Computed values

Calculations on one adsorbed Ti atom on an Rh(111) substrate with PBEsol (remark: the same calculation in r2SCAN+rVV10 missed its lab check on metal adatoms) yield an E_ads (vs. isolated atom, negative = bound) of -7.087 eV.